Simulation summary

Q: What does rVV10 give for C2N4O4S3 [C2/c] (at 3 GPa)?
A: The hole effective mass (harmonic mean over directions) is 2.249 m₀.